Computed values

RuAl (Pm-3m, no. 221), B atoms dispersed at random in the lattice interstices, concentration of 2.8 per 100 host sites, no thermal vibrations, isotropic average | PBEsol + Kubo-Greenwood (remark: not checked against measurements) | residual resistivity ρ_0 8.3 uOhm cm | ratio of residual resistivity ρ_0 to defect content 2.9 μΩ cm per % of sites